Simulation summary

CH3CH2I* → C2H5* + I* on Rh(111) already carrying 6.0 × 10¹⁴ Cl adatoms/cm², supercell area of 1.01 nm² by optB88-vdW//rev-vdW-DF2 (remark: the same calculation in rev-vdW-DF2 missed its lab check on clean surfaces' barriers) => activation energy from the adsorbed reactant 0.89 eV, reverse activation barrier from the separately adsorbed products 1.63 eV, ΔE_TS relative to the clean surface (gas-phase reference for both) 0.69 eV
Cl–H bond scission in adsorbed HCl on Ru(0001) with a Cl precoverage of 6.9 × 10^14 cm⁻², supercell area of 1.02 nm² by optB88-vdW//rev-vdW-DF2 (remark: the same calculation in rev-vdW-DF2 missed its lab check on clean surfaces' barriers; an adsorbed state may be short-lived; the saddle is mainly another motion than the bond's breaking) => activation energy from the adsorbed reactant 0.31 eV
C2H4(ads) → CH2CH(ads) + H(ads) on Al/Cu-terminated η2-CuAl(001) in the b < c < a axis setting by r²SCAN+rVV10//rev-vdW-DF2 (remark: the same calculation in rev-vdW-DF2 missed its lab check) => activation energy from the adsorbed reactant 1.40 eV, energy of the activated complex relative to the reactant in the gas phase 0.03 eV
surface reaction SiHBr2(a) → SiBr2(a) + H(a) on the Si termination of HfSi(210) (unit cell axes b < c < a) by rev-vdW-DF2 (remark: this method missed its lab check) => activation energy from the adsorbed reactant 0.84 eV
adsorbed CH2CHCH2 → adsorbed CH2CHCH + adsorbed H on θ-CuAl2(101) with Al/Cu termination by optB88-vdW//rev-vdW-DF2 (remark: the same calculation in rev-vdW-DF2 missed its lab check; the surface itself rearranges) => activation energy from the adsorbed reactant 1.29 eV
reaction Mo(CH2CHCH2)Cp(CO)2* → MoCp(CO)2* + CH2CHCH2* on Mo(321) precovered with 6.6 CO per nm², supercell area of 1.67 nm² by rev-vdW-DF2 (remark: this method missed its lab check on clean surfaces' barriers; an adsorbate's ring lies on the surface, and has nearly left its metal; the barrier may be far too high, as the path may not begin at the reactant's lowest pose; the saddle is mainly another motion than the bond's breaking) => activation energy from the adsorbed reactant 0.66 eV
reaction TiO(CH3CH(CH3)O)* → Ti(CH3CH(CH3)O)* + O* on N/Ti-terminated TiN(100) by optB88-vdW//rev-vdW-DF2 (remark: the same calculation in rev-vdW-DF2 missed its lab check) => activation energy from the adsorbed reactant 2.70 eV
the reaction Ir(CH2CHCHCH2)(Cp)* → Ir(CH2CHCCH2)(Cp)* + H* on Ir(111) precovered with 1.9 (Cp) per nm², 1.61 nm² cell by optB88-vdW//rev-vdW-DF2 (remark: the same calculation in rev-vdW-DF2 missed its lab check on clean surfaces' barriers; the layer has a lower arrangement that the search missed) => activation energy from the adsorbed reactant 0.44 eV
reaction SiH2Cl2* → SiH2Cl* + Cl* on Si-terminated TaSi2(10-12) precovered with 9.2 Cl per nm², supercell area of 1.53 nm² by RPBE//rev-vdW-DF2 (remark: the surface itself rearranges; the layer rearranges into a lower form than its reference; it may split as it lands; the layer has a lower arrangement that the search missed; counts from the reactant's rearranged layer; the top may be too high, as its layer is in a higher form than the reactant's; may include a further rebuilding of the surface; the layer is metastable; only an estimate, as no saddle converged; the reactant is unbound in this method, so this means little) => activation energy from the adsorbed reactant 4.03 eV
AlH(CH3)2* dissociation to AlH(CH3)* and CH3* on the Al-terminated RuAl(100) surface at a precoverage of 22.3 Ru nm⁻², supercell area of 1.07 nm² by r²SCAN+rVV10//rev-vdW-DF2 (remark: the same calculation in rev-vdW-DF2 missed its lab check on clean surfaces' barriers; a bond is so stretched that an adsorbate may be little more than its pieces; the program warned about an electronic state; an adsorbed state may be short-lived; it may split as it lands; the layer has a lower arrangement that the search missed; the layer is metastable; further bonds break past the saddle) => activation energy from the adsorbed reactant 0.15 eV
reaction Pt(CH3)3(Cp)* → Pt(CH2)(CH3)2(Cp)* + H* on Si-terminated PtSi(011) (axes b < a < c) precovered with 15.8 Si per nm², supercell area of 1.58 nm² by rev-vdW-DF2 (remark: this method missed its lab check on clean surfaces' barriers; the search may have missed a lower arrangement of the layer) => activation energy from the adsorbed reactant 1.80 eV, energy of the activated complex relative to the reactant in the gas phase 1.16 eV
reaction HCl* → Cl* + H* on Al-terminated γ-TiAl(110) precovered with 11.0 Cl per nm², supercell area of 1.37 nm² by RPBE//rev-vdW-DF2 (remark: the surface itself rearranges; the layer rearranges into a lower form than its reference; the layer has a lower arrangement that the search missed; counts from the reactant's rearranged layer; the top may be too high, as its layer is in a higher form than the reactant's; may include a further rebuilding of the surface; the layer is metastable) => activation energy from the adsorbed reactant 3.17 eV
Hf(HBr)(NH)Br* → Hf(NH)Br* + HBr* on Hf/N-terminated HfN(100) by rev-vdW-DF2 (remark: this method missed its lab check; freeing the products takes more than this barrier; a reactant or product has no intact minimum; further bonds break past the saddle) => activation energy from the adsorbed reactant 0.15 eV
reaction ZrHCpCl2* → ZrCpCl2* + H* on Al-terminated D023-ZrAl3(110) by RPBE//rev-vdW-DF2 => activation energy from the adsorbed reactant 0.46 eV
the reaction Nb(CH3)3Cl2* → Nb(CH3)2Cl2* + CH3* on Si-terminated NbSi2(10-12) precovered with 6.5 CH3 per nm², 1.53 nm² cell by RPBE//rev-vdW-DF2 (remark: the surface itself rearranges; the barrier may be far too high, as the path may not begin at the reactant's lowest pose; the saddle has no imaginary mode on a rigid slab; the layer rearranges into a higher form than its reference, and a lower one may exist; may include a further rebuilding of the surface; the reactant is unbound in this method, so this means little) => activation energy from the adsorbed reactant 3.79 eV
Al3Ta(110) surface reaction Al(CH3)2Cl* → Al(CH3)2* + Cl* (Al-terminated slab, 17.2 at./nm² of preadsorbed Al), supercell area of 1.4 nm² by r²SCAN+rVV10//rev-vdW-DF2 (remark: the same calculation in rev-vdW-DF2 missed its lab check on clean surfaces' barriers) => activation energy from the adsorbed reactant 0.22 eV, reverse activation barrier from the separately adsorbed products 0.45 eV, energy of the activated complex relative to the reactant in the gas phase -0.69 eV
cleavage of Si3H8* into SiH3SiH2SiH2* + H* on a tetragonal MoSi2(112) slab terminated by Si and pre-covered by 2.4 (CH3)3CN per nm², supercell area of 1.65 nm² by rev-vdW-DF2 (remark: this method missed its lab check on clean surfaces' barriers) => activation energy from the adsorbed reactant 0.92 eV, reverse activation barrier from the separately adsorbed products 1.72 eV, energy of the activated complex relative to the reactant in the gas phase 0.51 eV
bond scission in adsorbed CH3CH2CHC yielding CH3CHCHC* + H* on the Si/Ti-terminated (131) plane of the C54 polymorph of TiSi2 (Miller indices for a < b < c) by rev-vdW-DF2 (remark: this method missed its lab check) => activation energy from the adsorbed reactant 0.39 eV
the reaction CH3CH(CH3)NCH* → CH3C(CH3)NCH* + H* on Ni/Si-terminated NiSi(010) (axes b < a < c) by optB88-vdW//rev-vdW-DF2 (remark: the same calculation in rev-vdW-DF2 missed its lab check) => activation energy from the adsorbed reactant 0.62 eV
reaction SiF4* → SiF3* + F* on Ru/Si-terminated CsCl-type RuSi(110) precovered with 14.4 Si per nm², supercell area of 0.97 nm² by optB88-vdW//rev-vdW-DF2 (remark: the same calculation in rev-vdW-DF2 missed its lab check on clean surfaces' barriers) => activation energy from the adsorbed reactant 0.96 eV, energy of the activated complex relative to the reactant in the gas phase 0.66 eV, ΔE_TS relative to the clean surface (gas-phase reference for both) 0.04 eV
the reaction NH* → H* + N* on Al/Ni-terminated NiAl(110) precovered with 7.5 Al(CH3) per nm², 0.94 nm² cell by rev-vdW-DF2 (remark: this method missed its lab check on clean surfaces' barriers; an adsorbed state may be short-lived; the barrier may be too high, as the path starts above the reactants' lowest state; the surface itself rearranges; the layer rearranges into a higher form than its reference, and a lower one may exist) => activation energy from the adsorbed reactant 2.79 eV
conversion of Ta(NH3)I5* to Ta(NH2)(HI)I4* on N-terminated ε-TaN(10-11) by optB88-vdW//rev-vdW-DF2 (remark: the same calculation in rev-vdW-DF2 missed its lab check; the path may rise further; only an estimate, as no saddle converged; further bonds break past the saddle; the top lies below the separated reactants or products) => activation energy from the adsorbed reactant 0.61 eV
the reaction SiH3N(CH3)2* → N(CH3)2* + SiH3* on Si-terminated tetragonal WSi2(112) precovered with 12.9 O per nm², 1.24 nm² cell by optB88-vdW//rev-vdW-DF2 (remark: the same calculation in rev-vdW-DF2 missed its lab check on clean surfaces' barriers; the surface itself rearranges; may include a further rebuilding of the surface) => activation energy from the adsorbed reactant 1.77 eV, energy of the activated complex relative to the reactant in the gas phase 0.14 eV
surface reaction SiH2Cl2_ad → SiHCl2_ad + H_ad on Si-terminated NiSi2(111) in the presence of 8.7 coadsorbed Cl per nm², supercell area of 1.15 nm² by RPBE//rev-vdW-DF2 (remark: the surface itself rearranges; the reactant is unbound in this method, so this means little) => activation energy from the adsorbed reactant 2.85 eV
the reaction dmap* → CH3N(CH3)CH2C(CH3)O* + H* on Ni-terminated δ-Ni2Si(100) (axes b < a < c) precovered with 15.3 Si per nm², 1.05 nm² cell, dmap: 1-dimethylamino-2-propoxide by r²SCAN+rVV10//rev-vdW-DF2 (remark: the same calculation in rev-vdW-DF2 missed its lab check on clean surfaces' barriers; a structure isn't fully relaxed) => activation energy from the adsorbed reactant 1.93 eV, ΔE_TS relative to the clean surface (gas-phase reference for both) 0.94 eV